[ωB97M-V//r2SCAN+rVV10] amorphous SiO2 with 4.1 OH per nm², WF6 adsorbed on a full inhibitor layer of acetic acid (bound by AcOH + OH* → C2H3O2* + H2O; 3.4 per nm²), less one molecule per cell,, 1.45 nm² cell (remark: not checked against measurements; one patch of a glass that a learned potential made; the slab has a lower form): molecular adsorption energy (negative if bound) = -0.38 eV
[PBEsol] CuAl2 (I4/mcm), Nb on Cu's site (remark: not checked against measurements): E_f − E_f,min for Nb sites, Cu-rich limit bounded by zero native defect formation energy = 1.95 eV, E_f − E_f,min for Nb sites, Al-rich limit bounded by zero native defect formation energy = 0.62 eV, ΔEf relative to the most stable Nb site (midpoint chemical potentials) = 1.29 eV
[HSE06] one absorbed water molecule (undissociated or split into a hydroxyl pair) in amorphous InGaZnO4 at a reduced mass density of 5.53 g/cm³, at a site beside a void where it rests at charge 0 as two hydroxyls, with O bonded to In at 2.11 Å, In at 2.16 Å, and O bonded to Ga at 1.89 Å, Zn at 2.02 Å, Fermi level at the conduction band minimum, against water vapour (remark: a learned potential made the glass; not checked against measurements, and a related check on crystals missed; without dispersion; one site in one model): E^f (q = 0) = -1.34 eV
[r2SCAN+rVV10] amorphous silicon nitride with 20 at.% incorporated H (SiN:H, simulated as Si44N62H26), reaction Si-H + HF → Si-F + H2 of one molecule with one Si-H bond, at one 1.49 Å bond picked as typical, with the attacked Si bonded to 1 H and 3 N, and the leaving H to 1 Si, before the molecule comes (remark: the glass is a bond-switching model): net atomic charge on the attacked Si (Bader) = 2.99 e, atoms-in-molecules (AIM) net charge of the leaving hydrogen = -0.69 e
[RPBE at r2SCAN's lattice] monoclinic hafnium oxide, Lu_{Hf}-C_{O} complex, charge +2, at a 3-fold site of O, C1 symmetry, local vibrational mode: the 2nd highest of 2, mainly a stretch of O-C (remark: its lab check passed, but had no case like this): harmonic vibrational wavenumber = 885 cm⁻¹
[ωB97M-V with measured sublimation enthalpies] the reaction Mo((CH3)3CN)2(N(CH3)2)2(g) + 3/4 NH3(g) → Mo(s) + 5/2 CH3C(CH3)NH(g) + 2 HN(CH3)2(g) + 1/4 CH3CN(g) (remark: this method missed its lab check): reaction enthalpy at 298 K = 0.20 eV
[LAK on r2SCAN geometries] amorphous In-Ga-Zn oxide (In:Ga:Zn = 2:1:1), O atom (bonded to 3 In and 1 Ga; 2.87 Å from the defect) at an O vacancy holding one H (charge +1; as H on metal; the missing O was bonded to 1 In, 1 Ga and 1 Zn; nearest metals Ga at 1.8 Å, In at 2.3 Å, Zn at 2.6 Å, Ga at 3.3 Å and Zn at 3.5 Å) (remark: such values missed their lab check; a learned potential made the glass): electric quadrupole coupling constant C_Q of the O-17 nucleus = 1.82 MHz
[HSE06 at r2SCAN's lattice] silicon, Cl_{i}-As_{Si} complex, charge 0, Cs symmetry: length of the Cl–Si bond at the defect center in a supercell of 64 lattice sites with single-k-point sampling = 2.060 angstrom
[r²SCAN] isolated La atom dissolved in a-SiOC (9% C, no H), charge +1, mean over cells (remark: the glass is a bond-switching model; an electronic state is unsure; charge or spin leaves the guest in some cells): QTAIM charge of La at the transition state of migration = 2.18 e, total magnetization at the diffusion saddle point = 0 Bohr magnetons, nearest-neighbour distance of La at the migration saddle point = 2.06 angstrom, strain energy of the amorphous host at the migration saddle point = 7.54 eV
[rev-vdW-DF2] adsorbed Ru(cyclo-CH2CHCHCHCHCH) on the (10-15) facet of ruthenium: shortest Ru(adsorbate)–Ru(surface) bond length = 2.48 angstrom, closest C(ads)–Ru(surf) contact = 2.20 angstrom, length of the longest C-C bond within the adsorbed species = 1.52 angstrom, intramolecular Ru–C bond length of the adsorbed species = 2.09 angstrom
[r2SCAN on r2SCAN+rVV10 geometries] hydroxylated w-ZnO(0001) with a bridging OH coverage of 5.6 nm⁻², Cl atom (bonded to Zn of the surface) of reacted SiMe3Cl (split into C3H9Si (on O) and Cl (on Zn)), coverage 0.92 per nm² (remark: the slab has an unscreened polarization field; other products may be lower): Bader effective charge of chlorine in the ground state = -0.69 e, final-state Bader charge of Cl, including the core-hole charge = 0.01 e, adsorbate Bader electron gain in the core-hole state (overstates charge transfer) = 0.26
[LC-ωPBE + transition-state theory with a kT/h prefactor] SiO2 on Si0.75Ge0.25(110) with the in-plane lattice parameter of the Si0.75Ge0.25 fixed to that of Si, Si dangling bond (backed by three Si, a centre of the Pb family) near the interface, 0.9 Å into the Si0.75Ge0.25 from interface 1, total charge 0, reaction: Si• + H2 → Si-H + H (remark: one path at one site in one model; the released atom ends up bonded, not free; the products have a lower arrangement; the same calculation in HSE06 missed its lab check): log10(k_rev/s⁻¹) with zero-point energy correction at 125 °C = 1.2, log10(k_rev/s⁻¹) with zero-point energy correction at 400 °C = 6.2